Computed values

## tetragonal SnCuAg₂Se₄(100) slab (I4̄2m), 14.2 Å film
DFT (LDA) results
computed energy gap: 0.00 eV

## hexagonal CuMgP(112̄0) slab (P6₃mc), 9.9 Å film
DFT (LDA) results
remark: doubtful: the cells may differ in a second way, such as a distortion that only some of them made, so their differences needn't come from the stated change
ionization potential: 4.32 eV

## Cu2Ag4Au2Al (Cm)
DFT (LDA) results
computed energy gap: 0.00 eV

## tetragonal NbTa₄(001) slab (I4/m), 9.8 Å film
HISS results
remark: doubtful: it includes the strain energy of another functional's geometry
specific surface energy: 2.66 J/m^2

## ZnTa2O6 (P42/mnm)
DFT (LDA) results
computed largest eigenvalue gap in the neighborhood of the Fermi level: 2.733 eV
computed electronic gap between occupied and empty levels: 2.733 eV
experiment: ZnTa2O6 (Pbcn): band gap = 4.36 eV

## BaHfV2O8 (P-3m1)
MACE-MPA-0 (machine-learned potential) results
bulk modulus B0: 68 GPa

## tetragonal Al₄CuPd₃La₂ (P4̄m2), Ni_Cu defect, 1 in 4
DFT (r2SCAN) results
average DOS within approximately ±0.4 eV of the Fermi level: 0.677 states/eV per atom

## monoclinic Pd₅Pt₂ (C2/m)
rev-vdW-DF2 results
average DOS within approximately ±0.4 eV of the Fermi level: 1.660 states/eV per atom